Simulation summary

| formula | symmetry | system | theory | remark | result |
|---|---|---|---|---|---|
| Zr3GeAs | Cmcm | - | DFT (r2SCAN) | - | ΔH_f -0.9 eV/atom |
| TaPt4Se8Te2 | P3m1 | - | r2SCAN+D3(BJ) | - | bulk elastic modulus 41 GPa |
| dimercury diiodide | I4/mmm | - | BEEF-vdW | - | electron effective mass 0.23 m₀ |
| tantalum(IV) oxide | P-3m1 | - | SCAN+rVV10 | - | DOS within ~0.2 eV of E_F 0.691 states/eV per atom; mean Fermi velocity ⟨v_F⟩ 3.178 10⁵ m/s |
| NbTaO5 | Pm | - | MACE-MPA-0 (machine-learned potential) | doubtful | V/N 14 Å3/atom |
| MoTaCr2C4 | P2/m | - | DFT-PBEsol | - | min. optical phonon freq. at Γ (imag. as negative) -50.80 1/cm |
| Pt2WTiSi2 | P21/m | - | MS0 | doubtful: it includes the strain energy of another functional's geometry | ΔH_f -0.6 eV/atom |
| HgAg2SiSe3Te | Cm | ε_biax = -1.5% in the (010) plane | PET-OMat-S (machine-learned potential) | - | elastic strain energy 2.543 meV per atom; average in-plane stress (tensile positive) -0.980 GPa |